Calculations on HfZrSiGeO8 (space group I-4m2) with MS2 (remark: doubtful: it includes the strain energy of another functional's geometry) yield a mixing enthalpy with respect to I-4m2 HfZrSi2O8 and I-4m2 HfZrGe2O8 of 7.628 meV atom⁻¹.